Ta₂Mo₂S₃Se₅ in P3m1, #156, neutral selenium vacancy (site 1 of 5), relative to the pure elements, supercell of 48 atoms by r²SCAN+rVV10 => formation enthalpy 3.34 eV
Ta2Sn3Se10 in P-3m1, neutral Li interstitial, 45-atom cell, from the pure elements by PET-OMat-S (machine-learned potential) (remark: doubtful: it includes the strain energy of another functional's geometry) => formation enthalpy -1.44 eV
PbCd₃S₄ in Pm, #6, neutral cadmium on the lead site, relative to the pure elements, supercell of 32 atoms by SevenNet-0+D3(BJ) (machine-learned potential) => formation enthalpy -0.54 eV
In₅Ga₃P₆As₂ in Pm, #6, neutral phosphorus vacancy (site 5 of 6), relative to the pure elements, supercell of 32 atoms by GGA-PBEsol (remark: doubtful) => formation enthalpy 2.24 eV
BaLaNO in Pmc21, neutral F interstitial, 32-atom cell, from the pure elements by r²SCAN+D4 (remark: doubtful: it includes the strain energy of another functional's geometry) => formation enthalpy -4.60 eV
Hf₂NbVN₄ in Cm, #8, neutral vanadium vacancy, relative to the pure elements, supercell of 32 atoms by r²SCAN+SOC (remark: doubtful: it includes the strain energy of another functional's geometry) => formation enthalpy 0.73 eV
Rb₂TeO₂F₄ in I4/m, #87, neutral fluorine vacancy, relative to the pure elements, supercell of 36 atoms by MS0 (remark: doubtful: it includes the strain energy of another functional's geometry) => formation enthalpy 3.64 eV
rock salt ZnO, neutral oxygen vacancy, Zn-rich limit, 32-atom supercell by GGA-PBEsol => formation enthalpy 1.43 eV
LaTaN2O in Pmc21, neutral N vacancy (5-fold site), 40-atom cell, from the pure elements by r²SCAN => formation enthalpy 3.80 eV
Y₂ScGa₂ in P4/mbm, #127, neutral gallium vacancy, relative to the pure elements, supercell of 30 atoms by DFT-LDA (remark: doubtful: it includes the strain energy of another functional's geometry) => formation enthalpy 2.30 eV
Ga₂TeS, neutral gallium vacancy (next to 1 Ga, 2 S and 1 Te) in a sheet, relative to the pure elements, supercell of 32 atoms by DFT-LDA (remark: doubtful: it includes the strain energy of another functional's geometry) => formation enthalpy 1.91 eV
Ti₂HgBr₄ in C2/m, #12, neutral bromine vacancy (site 2 of 2), relative to the pure elements, supercell of 28 atoms by DFT-LDA (remark: doubtful: it includes the strain energy of another functional's geometry) => formation enthalpy 3.72 eV
Mg14NbBi in P-6m2, neutral Mg vacancy (next to 12 Mg), 48-atom cell, from the pure elements by DFT-LDA (remark: doubtful: it includes the strain energy of another functional's geometry) => formation enthalpy 0.62 eV
PtNi₆Ge in P-6m2, #187, neutral platinum on the nickel site (site 2 of 2), relative to the pure elements, supercell of 24 atoms by r²SCAN (remark: doubtful: it includes the strain energy of another functional's geometry) => formation enthalpy 0.21 eV
YCoGe in P4/nmm, #129, neutral germanium vacancy, relative to the pure elements, supercell of 24 atoms by r²SCAN+rVV10 => formation enthalpy 3.54 eV
SnSi₃ in Pmmn, #59, neutral tin vacancy, Sn-rich limit, 32-atom supercell by PET-OMat-S (machine-learned potential) => formation enthalpy 3.00 eV
ZrTi₂Sn₂S₁₀ in P3m1, #156, neutral zirconium on the titanium site (site 2 of 2), relative to the pure elements, supercell of 45 atoms by r²SCAN+rVV10 => formation enthalpy -1.03 eV
Al₄P₃As in Amm2, #38, neutral arsenic vacancy, relative to the pure elements, supercell of 32 atoms by HSE (remark: doubtful: it includes the strain energy of another functional's geometry) => formation enthalpy 4.51 eV
Sn₃Ge₉Si₂ in P1, #1, neutral silicon on the tin site (site 1 of 3), relative to the pure elements, supercell of 28 atoms by GGA-PBEsol => formation enthalpy 0.00 eV
ZrIn6 in Fm-3m, neutral In-on-Zr antisite, 28-atom cell, In-rich by SevenNet-0 (machine-learned potential) => formation enthalpy 0.78 eV
PtSeTe in P-3m1, #164, neutral selenium vacancy, relative to the pure elements, supercell of 24 atoms by rev-vdW-DF2 => formation enthalpy 1.72 eV
YHfCoAs₂ in P6₃mc, #186, neutral arsenic on the cobalt site, relative to the pure elements, supercell of 30 atoms by r²SCAN => formation enthalpy 2.25 eV
HfGe3O8 in P2/m, neutral O vacancy (site 4 of 4), 48-atom cell, from the pure elements by GGA-PBEsol => formation enthalpy 5.39 eV
TiNb₂Sb in P4₂/mmc, #131, neutral titanium on the niobium site, relative to the pure elements, supercell of 32 atoms by MS0 (remark: doubtful: it includes the strain energy of another functional's geometry) => formation enthalpy -0.10 eV
FeCuO₃ in R-3, #148, neutral copper on the iron site, relative to the pure elements, supercell of 40 atoms by GGA-PBEsol (remark: not the ground state) => formation enthalpy 2.68 eV
SrRu₂GeAs in I4mm, #107, neutral strontium vacancy, relative to the pure elements, supercell of 25 atoms by PET-OMAD-S (machine-learned potential) => formation enthalpy 3.47 eV
Ti₂Te in I4/mmm, #139, neutral titanium vacancy, Ti-rich limit, 27-atom supercell by r²SCAN => formation enthalpy 0.96 eV
ZnB₂CrO₆ in R-3, #148, neutral oxygen self-interstitial, relative to the pure elements, supercell of 40 atoms by GGA-PBEsol => formation enthalpy 2.71 eV
TiRh₂Sn in I4/mmm, #139, neutral tin vacancy, relative to the pure elements, supercell of 32 atoms by PET-MAD-S 1.6 (machine-learned potential) => formation enthalpy 2.21 eV
B₆PAs₃Sb₂ in P3m1, #156, neutral oxygen interstitial, relative to the pure elements, supercell of 48 atoms by HSE (remark: doubtful: it includes the strain energy of another functional's geometry) => formation enthalpy -2.00 eV
Sr₂MnS₂F₂ in P-4m2, #115, neutral manganese on the strontium site, relative to the pure elements, supercell of 28 atoms by HSE (remark: doubtful: it includes the strain energy of another functional's geometry) => formation enthalpy 3.46 eV
CoAl₂ in P4/mmm, #123, neutral aluminum self-interstitial, Al-rich limit, 24-atom supercell by r²SCAN+rVV10 => formation enthalpy 1.18 eV